Simulation summary

Crystal & System & Functional & Remark & Lower bound on the uptake rate on Ru(0001) relative to that on SiO2 at 250 °C, as log10 & Lower bound on the uptake rate on Ru(0001) relative to that on SiO2 at 350 °C, as log10 & Upper limit of log10(R_Ru(0001)/R_SiO2) for uptake at 250 °C & Upper limit of log10(R_Ru(0001)/R_SiO2) for uptake at 350 °C \\
\hline
clean Ru(0001) vs. amorphous SiO2 with 4.1 OH/nm² & initial uptake of tricarbonyl(trimethylenemethane)ruthenium after the inhibitor 1-hexyne (100 Pa; a full layer wherever it stays), precursor partial pressure 10 Pa & transition-state theory on rev-vdW-DF2//r2SCAN+rVV10 (no better than guessing on published processes) & this method missed its lab check on sticking probabilities; first steps on ideal surfaces, not a film's selectivity; one patch of a glass that a learned potential made; the limits are for a further step that takes 1 s or no time; the reference surface relaxed to a lower form; the slab has a lower form; this approach missed its lab check on selectivity; uptake on Ru(0001) may be too low & -73.3 & -61.5 & -71.0 & -57.5 \\